Simulation summary

With rev-vdW-DF2, we obtain for the band of the bend of CH bonded to two C and Hf (the 4th highest in wavenumber of 5 such; 2 modes per cell) at the reacting site after the step N-H* + HfCp(NMe2)3 → N-Hf(C5H5)(NMe2)2* + HNMe2 on β-Si3N4(0001) with surface densities of 6.0 nm⁻² for NH2 and 6.0 nm⁻² for NH (1.5 nm² cell) (remark: not checked against measurements; the product may have lower forms) an IR intensity per cell from the dynamic dipole normal to the surface of 3.2 km/mol.
Calculations on Cu at the bcc Mo Σ5 (310)[001] symmetric tilt GB (substituting for Mo 2.1 Å from the boundary plane, one solute atom per 0.78 nm²) with r²SCAN (remark: this method missed its lab check) yield an energy of the segregated solute minus that of the solute on a substitutional site in bulk Mo of -0.34 eV.
With r²SCAN, we obtain for an N dangling bond (backed by two Si) with added H near the interface of nitrided SiO2 on Si0.75Ge0.25(110) strained to Si (0.2 Å into the Si0.75Ge0.25 from interface 2) (remark: one site in one model; this method missed its lab check) a N-H bond length, charge state 0 of 1.016 angstrom, a harmonic N-H stretch frequency at charge 0 of 3441 1/cm, an anharmonic N–H stretching frequency, charge state 0 of 3253 1/cm, a harmonic ω(N-D) at charge state 0 of 2514 1/cm and an anharmonic N-D stretching frequency, charge state 0 of 2414 1/cm.
Calculations on extra O atom at an interstitial site near the amorphous Al2O3/amorphous InGaZn4O7 interface (5.4 Å into the amorphous Al2O3 from interface 2, bonded to 1 O at charge +2, bonded to 4 Al at charge -2) with HSE06 (remark: one site in one model; its depth differs with its charge; this method missed its lab check) yield a 17O isotropic hyperfine interaction at the main spin-bearing atom, charge state -1 of -50.3 MHz.
Calculations on electron-impact cracking of Fe(C2H4)(CO)4 gas to Fe(CO)4⁺ + C2H4 + 2e⁻ with r2SCAN-D4//ωB97X-D3(BJ) (remark: not checked against measurements; the double hybrid and the other functionals disagree; a ground state's spin is unsure) yield a minimum energy thermochemically required for the reaction at 0 K of 9.12 eV.
With transition-state theory on r2SCAN+rVV10, we obtain for the reaction [C5H4N]* + Hf(NEtMe)4 → NEtMe* + [C5H4N]Hf(NEtMe)3* (Hf(NEtMe)4 = tetrakis(ethylmethylamido)hafnium) at a full inhibitor layer of pyridine (bound by pyridine → C5H4N* + ½ H2; 4.7 per nm²) on clean copper (111) surface (1.48 nm² cell, gas at 10 Pa) (remark: not checked against measurements; a surface atom is drawn up, over an unknown barrier; from a constrained structure, not a true saddle; with estimated vibrations) a log10 of the first-order pre-exponential factor for reaction of the adsorbed species in s⁻¹ at 250 °C of 12.4 and a log10 of the surface reaction rate constant relative to the adsorbed state, k in s⁻¹, T = 250 °C of -24.6.
Calculations on bromine loss from adsorbed TiBr4 (TiBr4* → TiBr3* + Br*) on the Si/Ti-terminated C54-TiSi2(131) slab with bulk axes a < b < c with rev-vdW-DF2 (remark: this method puts whole depositions too far uphill) yield a surface reaction energy ΔE, each adsorbate in its own cell of -0.84 eV.
With r2SCAN+rVV10, we obtain for pseudomorphic Rh/TaC(100) with a clean substrate surface (2 monolayers) a workfunction of 4.43 eV, a min. distance, first deposited layer to substrate carbon atoms of 1.99 angstrom, a net Bader charge per atom of the first layer of -0.14 e, a magnitude of the Hirshfeld spin population N↑ − N↓ per atom in the top layer of 1.57 μB and a surface-layer d-band centre with respect to the Fermi level of -1.77 eV.
With LAK on r2SCAN geometries, we obtain for an O atom (bonded to 4 In; 3.36 Å from the defect) at interstitial H (charge -1; as a hydroxyl; nearest metals In at 2.2 Å, In at 2.4 Å, In at 2.5 Å, In at 3.0 Å and In at 3.4 Å) in a-In2O3 (remark: such values missed their lab check; a learned potential made the glass; it may ionize in a larger cell; metals trap two of the electrons, and in HSE06 such forms are almost never as stable as charge +1) a ¹⁷O C_Q of -2.27 MHz.
With PBEsol ΔSCF on HSE06 geometries, we obtain for a Hf atom (bonded to 5 O at 1.90 to 2.10 Å; 4.5 Å from the defect's centre; 1.6 Å into the amorphous HfO2 from the interface) at an O vacancy with added H (charge +3; 0.3 Å into the amorphous HfO2 from the interface) in a stack of all-amorphous HfO2-on-In3GaZn2O8 stack (remark: atoms' shifts narrowly missed their lab check; one small model of the interface; includes a wider rearrangement of the stack; atoms move off their sites; the passivant doesn't stay bonded at the defect; the frozen core made Hf's shifts 21% too large in test molecules) a Hf 4f core-electron binding energy shift (ΔCEBE), zeroed at the interior average of the amorphous HfO2 film without the defect of 0.38 eV, an initial-state component of the Hf 4f binding-energy shift, referenced to the average peak position inside the pristine a-HfO2 of 0.31 eV and a final-state contribution to the Hf 4f core-level shift relative to the mean line inside defect-free amorphous HfO2 of 0.07 eV.
Calculations on Ga4Ti2Zr [I4/mmm] with r²SCAN yield an a-axis length of 6.524 angstrom and a cell length c of 5.440 angstrom.
With rev-vdW-DF2, we obtain for CHC(ads) on NiSi(111), mixed Ni–Si termination (1.16 nm² cell) (remark: not checked against measurements; the surface itself rearranges) an average formation energy per adsorbate at a coverage of 2.6 nm⁻², relative to gas-phase CH4 and H2 of 2.83 eV, an average formation energy per adsorbate at a coverage of 4.3 nm⁻², relative to gas-phase CH4 and H2 of 3.01 eV, an average formation energy per adsorbate at a coverage of 5.2 nm⁻², relative to gas-phase CH4 and H2 of 3.14 eV, an average formation energy per adsorbate at a coverage of 6.0 nm⁻², relative to gas-phase CH4 and H2 of 3.24 eV, an average formation energy per adsorbate at a coverage of 6.9 nm⁻², relative to gas-phase CH4 and H2 of 3.38 eV and an average formation energy per adsorbate at a coverage of 9.5 nm⁻², relative to gas-phase CH4 and H2 of 3.68 eV.
With LAK with a full core hole on r2SCAN geometries, we obtain for an O atom (neighbours Ga at 1.86 Å (which has 4 O), Zn at 1.95 Å (4 O), In at 2.13 Å (6 O); 1.99 Å from the defect) at an O vacancy (charge +2; the missing O was bonded to 2 Ga and 1 Zn; nearest metals Ga at 2.1 Å, Zn at 2.2 Å, Ga at 2.6 Å, Zn at 3.0 Å and In at 3.2 Å) in amorphous InGaZnO4 (remark: such values missed their lab check; a learned potential made the glass) a defect-induced shift of the same atom's O K-edge onset of 0.44 eV and an E_centroid(with defect) − E_centroid(without defect) for the same atom's O K-edge absorption of -0.08 eV.
With RPBE, we obtain for Co at the coincidence interface of Ir(111) with cubic (3C) SiC(111) terminated by Si (one solute atom per 0.77 nm², matched at 4:3 surface cells, rotated by 30°, SiC strained by 1.9% and 1.9%) (remark: the same calculation in r2SCAN missed its lab check; an idealized interface, with no sites tried inside the SiC; the conductor would break within itself first; includes a transfer of charge that parted faces wouldn't have) an effect of solute on work of separation, per solute atom, Rice-Wang (positive = cohesion-enhancing, negative = embrittling), SiC-side fracture surface carrying the solute of 0.28 eV.
Calculations on a nitrogen-on-oxygen substitution next to a hydrogen interstitial in baddeleyite-type HfO2 (charge -1, spin 1/2, on the O site with 3 Hf at a mean 2.08 Å, about C1 symmetry, nucleus: Hf with 7 O at 2.08 to 2.25 Å, 3.26 Å from the atom with the most spin) with HSE06 (remark: hardly checked against measurements for such a metal; this charge is never the stable one; the orbital term is left out, and may be large; the isotropic part lacks core polarization) yield a ¹⁷⁷Hf A-tensor eigenvalue of smallest magnitude of -10.0 MHz, an intermediate-magnitude principal value of the ¹⁷⁷Hf hyperfine tensor of -26.5 MHz and a ¹⁷⁷Hf A-tensor eigenvalue of largest magnitude of -28.2 MHz.
With RPBE + transition-state theory with r2SCAN vibrations, we obtain for AlCu3 [Pmmn] (0.2 at.% excess Al, with the a axis shorter than b) (remark: the same calculation in r2SCAN missed its lab check on diffusion in compounds; leaves out a mechanism that could be faster; a lower path may exist) a local Arrhenius slope −k_B ∂ln D/∂(1/T) at 300 °C for net-transport, non-tracer D of Cu along c of 1.55 eV, a log10 D_Cu (cm²/s) at 100 °C, ∥ c, net transport, not tracer of -22.7, a log10 D_Cu (cm²/s) at 300 °C, ∥ c, net transport, not tracer of -15.5 and a log10 D_Cu (cm²/s) at 400 °C, ∥ c, net transport, not tracer of -13.4.